{"compound": "Ca2 Mg1 Rh3", "space_group": "P63/mmc", "method": "r2SCAN meta-GGA", "field gradient Vzz (Ca) [×10²¹ V/m²]": -0.10, "field gradient's asymmetry (Ca)": 0.00, "quadrupole coupling size (Ca) [MHz]": 0.103, "highest NQR line (Ca) [MHz]": 0.022, "field gradient Vzz (Mg) [×10²¹ V/m²]": -2.35, "field gradient's asymmetry (Mg)": 0.00}
{"compound": "Ge3 Si3 Y10", "space_group": "P-62m", "method": "r2SCAN meta-GGA", "field gradient Vzz (Ge) [×10²¹ V/m²]": 7.89, "field gradient's asymmetry (Ge)": 0.09, "quadrupole coupling size (Ge) [MHz]": 37.4, "highest NQR line (Ge) [MHz]": 6.23, "field gradient Vzz (Si) [×10²¹ V/m²]": 2.95, "field gradient's asymmetry (Si)": 0.03}
{"compound": "Bi6SbO12", "space_group": "R-3", "method": "r2SCAN meta-GGA", "field gradient Vzz (Bi) [×10²¹ V/m²]": -18.1, "field gradient's asymmetry (Bi)": 0.89, "quadrupole coupling size (Bi) [MHz]": 185, "highest NQR line (Bi) [MHz]": 28.7, "field gradient Vzz (Sb) [×10²¹ V/m²]": 1.96, "field gradient's asymmetry (Sb)": 0.00}
{"compound": "Na4CoIr3S8", "space_group": "R-3m", "method": "r2SCAN meta-GGA", "field gradient Vzz (Co) [×10²¹ V/m²]": 1.79, "field gradient's asymmetry (Co)": 0.00, "quadrupole coupling size (Co) [MHz]": 18.2, "highest NQR line (Co) [MHz]": 3.89}
{"compound": "Ba1 In2 Ir2", "space_group": "I4/mmm", "method": "r2SCAN meta-GGA", "field gradient Vzz (Ba) [×10²¹ V/m²]": 10.8, "field gradient's asymmetry (Ba)": 0.00, "quadrupole coupling size (Ba) [MHz]": 61.8, "highest NQR line (Ba) [MHz]": 30.9, "field gradient Vzz (In) [×10²¹ V/m²]": -0.89, "field gradient's asymmetry (In)": 0.00}
{"compound": "In1 Sb1 Sr2 Te5", "space_group": "Cmc21", "method": "r²SCAN+rVV10", "field gradient Vzz (In) [×10²¹ V/m²]": 6.27, "field gradient's asymmetry (In)": 0.76, "quadrupole coupling size (In) [MHz]": 117, "highest NQR line (In) [MHz]": 18.5, "field gradient Vzz (Sb) [×10²¹ V/m²]": -7.78, "field gradient's asymmetry (Sb)": 0.07}
{"compound": "Co1 Ge2 Mn2 Rh1 Ti2", "space_group": "P-4m2", "method": "r2SCAN meta-GGA", "field gradient Vzz (Ti) [×10²¹ V/m²]": 0.71, "field gradient's asymmetry (Ti)": 0.88, "quadrupole coupling size (Ti) [MHz]": 4.27, "highest NQR line (Ti) [MHz]": 0.839, "field gradient Vzz (Co) [×10²¹ V/m²]": -0.50, "field gradient's asymmetry (Co)": 0.00}
{"compound": "MnFeIr4Ga2", "space_group": "P4/mmm", "method": "r2SCAN meta-GGA", "field gradient Vzz (Mn) [×10²¹ V/m²]": -0.23, "field gradient's asymmetry (Mn)": 0.00, "quadrupole coupling size (Mn) [MHz]": 1.80, "highest NQR line (Mn) [MHz]": 0.539, "field gradient Vzz (Fe) [×10²¹ V/m²]": 0.37, "field gradient's asymmetry (Fe)": 0.00}
{"compound": "Bi2 O7 Pd2", "space_group": "Fd-3m", "method": "r2SCAN meta-GGA", "field gradient Vzz (Bi) [×10²¹ V/m²]": -19.0, "field gradient's asymmetry (Bi)": 0.00, "quadrupole coupling size (Bi) [MHz]": 193, "highest NQR line (Bi) [MHz]": 32.2}
{"compound": "C15H14Cl2CuN6O2", "space_group": "P-1", "method": "r²SCAN+rVV10", "field gradient Vzz (Cu) [×10²¹ V/m²]": -16.4, "field gradient's asymmetry (Cu)": 0.40, "quadrupole coupling size (Cu) [MHz]": 87.2, "highest NQR line (Cu) [MHz]": 44.7}
{"compound": "AgCrP2Se6", "space_group": "C2", "method": "r²SCAN+rVV10", "field gradient Vzz (P) [×10²¹ V/m²]": -0.117, "field gradient's asymmetry (P)": 0.98}
{"compound": "Cs2LiTiF6", "space_group": "C2/m", "method": "r²SCAN+U", "field gradient Vzz (Cs) [×10²¹ V/m²]": 3.35, "field gradient's asymmetry (Cs)": 0.07, "quadrupole coupling size (Cs) [MHz]": 0.278, "highest NQR line (Cs) [MHz]": 0.059, "field gradient Vzz (Li) [×10²¹ V/m²]": 0.141, "field gradient's asymmetry (Li)": 0.61}
{"compound": "As2 Co1 Fe1 La1", "space_group": "I-4m2", "method": "r2SCAN meta-GGA", "field gradient Vzz (Co) [×10²¹ V/m²]": 3.56, "field gradient's asymmetry (Co)": 0.90, "quadrupole coupling size (Co) [MHz]": 36.2, "highest NQR line (Co) [MHz]": 7.07, "field gradient Vzz (As) [×10²¹ V/m²]": 4.13, "field gradient's asymmetry (As)": 0.67}
{"compound": "O9 P3 Sb1", "space_group": "Cc", "method": "r2SCAN meta-GGA", "field gradient Vzz (Sb) [×10²¹ V/m²]": -21.3, "field gradient's asymmetry (Sb)": 0.12, "quadrupole coupling size (Sb) [MHz]": 280, "highest NQR line (Sb) [MHz]": 83.8}
{"compound": "CsPaCl14", "space_group": "P1", "method": "r²SCAN+rVV10", "field gradient Vzz (Cs) [×10²¹ V/m²]": -3.50, "field gradient's asymmetry (Cs)": 0.37, "quadrupole coupling size (Cs) [MHz]": 0.290, "highest NQR line (Cs) [MHz]": 0.061, "field gradient Vzz (Pa) [×10²¹ V/m²]": 15.8, "field gradient's asymmetry (Pa)": 0.16}
{"compound": "Ca1 Ga2 Ir1 Rh1", "space_group": "P4/nmm", "method": "r2SCAN meta-GGA", "field gradient Vzz (Ca) [×10²¹ V/m²]": 0.36, "field gradient's asymmetry (Ca)": 0.00, "quadrupole coupling size (Ca) [MHz]": 0.354, "highest NQR line (Ca) [MHz]": 0.076, "field gradient Vzz (Rh) [×10²¹ V/m²]": 8.95, "field gradient's asymmetry (Rh)": 0.00}
{"compound": "FrIF4", "space_group": "I4/mcm", "method": "r2SCAN meta-GGA", "field gradient Vzz (F) [×10²¹ V/m²]": 15.0, "field gradient's asymmetry (F)": 0.25}
{"compound": "Ba1 Ga2 S6 Sn1", "space_group": "C2/c", "method": "r²SCAN+rVV10", "field gradient Vzz (Ba) [×10²¹ V/m²]": 7.65, "field gradient's asymmetry (Ba)": 0.20, "quadrupole coupling size (Ba) [MHz]": 43.6, "highest NQR line (Ba) [MHz]": 22.0, "field gradient Vzz (Ga) [×10²¹ V/m²]": 1.54, "field gradient's asymmetry (Ga)": 0.87}
{"compound": "Fe3 Si1 Ta2", "space_group": "P63/mmc", "method": "r2SCAN meta-GGA", "field gradient Vzz (Si) [×10²¹ V/m²]": -1.88, "field gradient's asymmetry (Si)": 0.00}
{"compound": "In1 La1 Mg2 Sn1", "space_group": "Cmcm", "method": "r2SCAN meta-GGA", "field gradient Vzz (La) [×10²¹ V/m²]": -2.77, "field gradient's asymmetry (La)": 0.03, "quadrupole coupling size (La) [MHz]": 13.8, "highest NQR line (La) [MHz]": 2.95, "field gradient Vzz (Mg) [×10²¹ V/m²]": 0.40, "field gradient's asymmetry (Mg)": 0.35}
{"compound": "C7H14BrNO", "space_group": "P-1", "method": "r²SCAN+rVV10", "field gradient Vzz (O) [×10²¹ V/m²]": -19.1, "field gradient's asymmetry (O)": 0.85, "quadrupole coupling size (O) [MHz]": 11.8, "highest NQR line (O) [MHz]": 3.20, "field gradient Vzz (N) [×10²¹ V/m²]": -2.59, "field gradient's asymmetry (N)": 0.29}
{"compound": "Cr3 Si1 W2", "space_group": "R-3m", "method": "r2SCAN meta-GGA", "field gradient Vzz (W) [×10²¹ V/m²]": -8.28, "field gradient's asymmetry (W)": 0.05, "field gradient Vzz (Cr) [×10²¹ V/m²]": 4.44, "field gradient's asymmetry (Cr)": 0.87, "quadrupole coupling size (Cr) [MHz]": 16.1, "highest NQR line (Cr) [MHz]": 9.00}
{"compound": "La1 S2 Y1", "space_group": "P4/mmm", "method": "r2SCAN meta-GGA", "field gradient Vzz (La) [×10²¹ V/m²]": 0.23, "field gradient's asymmetry (La)": 0.00, "quadrupole coupling size (La) [MHz]": 1.14, "highest NQR line (La) [MHz]": 0.244, "field gradient Vzz (Y) [×10²¹ V/m²]": -0.64, "field gradient's asymmetry (Y)": 0.00}
{"compound": "Ba2 N1 O3 Re1", "space_group": "Cmcm", "method": "r2SCAN meta-GGA", "field gradient Vzz (Ba) [×10²¹ V/m²]": -1.46, "field gradient's asymmetry (Ba)": 0.79, "quadrupole coupling size (Ba) [MHz]": 8.33, "highest NQR line (Ba) [MHz]": 4.58, "field gradient Vzz (Re) [×10²¹ V/m²]": -9.16, "field gradient's asymmetry (Re)": 0.95}